- 4H-SiC in P63mc, S on C's site next to vanadium (V, which isn't a vacancy) on Si's site, 4H polytype, charge +2, spin 1/2, on the quasi-cubic site of C and the quasi-cubic site of Si, about Cs symmetry, nucleus: C with 3 Si at 1.86 to 1.87 Å and 1 V at 1.95 Å, 1.95 Å from the atom with the most spin, mean of 2 alike: DD-PBE0 on HSE06 geometries ¹³C isotropic hyperfine parameter a_iso -12.1 MHz, dipolar part of the ¹³C hyperfine interaction, (A∥ − A_iso)/2 3.21 MHz, atomic spin population (Voronoi partitioning) 0.012 electrons
- C in Fd-3m, Ge on C's site next to interstitial C, charge -1, spin 1/2, about Cs symmetry, nucleus: C with 4 C at 1.38 to 1.55 Å, 1.38 Å from the atom with the most spin: PBEsol on HSE06 geometries ¹³C isotropic hyperfine parameter a_iso -17.3 MHz, dipolar part of the ¹³C hyperfine interaction, (A∥ − A_iso)/2 -1.84 MHz, atomic spin population (Voronoi partitioning) 0.011 electrons